{"formula": "Ag2Y", "sg": "#227", "xc": "DFT-LDA", "bulk modulus B0 [GPa]": 99}
{"formula": "rock-salt TaC", "sg": "Fm-3m", "case": "+1.5% uniaxial strain along [001]", "xc": "DFT-LDA", "N(E) within ~0.2 eV of EF [states/eV per atom]": 0.320, "mean magnitude of the group velocity on the Fermi surface [10⁵ m/s]": 9.364}
{"formula": "LaYTaNbO8", "sg": "#3", "case": "-0.75% biaxial strain in the (001) plane", "xc": "DFT (PBEsol)", "longest center-to-vertex distance in the La coordination polyhedron [Å]": 2.549, "relative change in the (001) interplanar spacing [%]": 0.589}
{"formula": "B2AsSb", "sg": "#156", "case": "-2.4% biaxial strain in the (0001) plane", "xc": "PW91", "remark": "without LO-TO splitting", "ω_max(Γ) [cm-1]": 666}
{"formula": "Li2TiSiO5", "sg": "P4/nmm", "case": "+1.5% biaxial strain in the (001) plane", "xc": "DFT (PBEsol)", "effective mass of electrons [m_e]": 2.09}
{"formula": "AgCuIn", "sg": "P3m1", "xc": "DFT (PBE)", "average volume per atom [A^3/atom]": 17.7}
{"formula": "Ga3AlN4", "sg": "#156", "case": "+3% biaxial strain in the (0001) plane", "xc": "GFN1-xTB (tight binding)", "average volume per atom [A^3/atom]": 13.4}
{"formula": "PtPd2Cd", "sg": "#12", "xc": "DFT (PBEsol)", "shortest Pt nearest-neighbour distance [Å]": 2.759, "longest center-to-vertex distance in the Pt coordination polyhedron [Å]": 2.834}